When a neutral Al atom on Ga's site in clean (2×4)-reconstructed (001) surface of GaP with mixed dimers (2.36 nm² cell) is calculated with r2SCAN+rVV10, the mean bond distance from Al in the top atomic layer to neighbouring host atoms is 2.47 Å, the mean length of the Al atom's bonds to the host (in the second atomic layer (a fourfold site next to one cation)) is 2.46 Å, the mean length of the Al atom's bonds to the host (in the second atomic layer (a fourfold site next to two cations)) is 2.48 Å, the mean length of the Al atom's bonds to the host (in the second atomic layer (a threefold site next to one cation)) is 2.42 Å, the ⟨d(Al–host)⟩, layer 4 is 2.40 Å and the mean Al-host bond distance (Al in the 6th atomic layer) is 2.37 Å. When a neutral Al atom on Si's site in clean Si(001)-(2×1) surface with As as the topmost atomic layer (2.36 nm² cell) is calculated with r2SCAN+rVV10, the mean distance from Al in the second atomic layer to its bonded host neighbours is 2.48 Å, the mean Al–host bond length in the third atomic layer (between the dimer rows) is 2.46 Å, the ⟨d(Al–host)⟩, layer 4, between dimer rows is 2.45 Å, the mean aluminum–host bond length in the fourth atomic layer under a dimer row is 2.40 Å, the mean Al-host bond distance (Al in the 6th atomic layer) is 2.42 Å and the mean nearest-neighbour Al–host distance in the ninth atomic layer is 2.42 Å.